Cl replacing Cu at the Σ5 (310) symmetric tilt boundary about [001] in the θ phase CuAl2, substituting for Cu 1.1 Å from the boundary plane, one solute atom per 0.91 nm²
functional: r2SCAN
remark: not checked against measurements; the solute relaxes over 1 Å off that site
segregation energy from a substitutional site in bulk CuAl2 (negative if bound): -0.62 eV